Simulation summary

1. CoCrGe<sub>2</sub> (space group P2<sub>1</sub>, No. 4), -3% uniaxial strain along [001], other dimensions held: DFT-PBE mean distance to the nearest neighbour 2.380 Å, shortest distance from Co to its first shell of neighbours 2.357 Å, longest distance from Co to its first shell of neighbours 2.954 Å
2. wurtzite AlN, +1.5% biaxial strain in the (0001) plane, other dimensions held: DFT-PBE mean distance to the nearest neighbour 1.924 Å, shortest distance from Al to its first shell of neighbours 1.924 Å, longest distance from Al to its first shell of neighbours 1.926 Å
3. Ga<sub>3</sub>P<sub>2</sub>Sb (space group P3m1, No. 156), -3% biaxial strain in the (0001) plane, other dimensions held: DFT (r2SCAN) mean distance to the nearest neighbour 2.367 Å, shortest distance from Ga to its first shell of neighbours 2.319 Å, longest distance from Ga to its first shell of neighbours 2.609 Å
4. TaNb4C5 (space group C2/m), on the lattice of TaNb4N5: DFT-PBEsol mean distance to the nearest neighbour 2.179 Å, mean distance from the C site to its 6 nearest neighbours 2.192 Å
5. InAlO<sub>3</sub> (space group R3c, No. 161), +2% uniaxial strain along [1-100], other dimensions held: DFT-PBEsol mean distance to the nearest neighbour 1.948 Å, shortest distance from Al to its first shell of neighbours 1.899 Å, longest distance from Al to its first shell of neighbours 2.022 Å
6. cubic BaTiO<sub>3</sub>, +2% biaxial strain in the (111) plane, other dimensions held: DFT-PBE mean distance to the nearest neighbour 2.207 Å, shortest distance from Ti to its first shell of neighbours 2.042 Å, longest distance from Ti to its first shell of neighbours 2.042 Å
7. Co4NiSi10 (space group R-3m), +1.5% shear strain between [1-100] and [0001]: DFT (r2SCAN) mean distance to the nearest neighbour 2.285 Å, shortest distance from Ni to its first shell of neighbours 2.313 Å, longest distance from Ni to its first shell of neighbours 2.359 Å
8. NbWCo<sub>4</sub> (space group F-43m, No. 216), -2.25% uniaxial strain along [110], other dimensions held: DFT-PBEsol mean distance to the nearest neighbour 2.420 Å, shortest distance from Co to its first shell of neighbours 2.268 Å, longest distance from Co to its first shell of neighbours 2.332 Å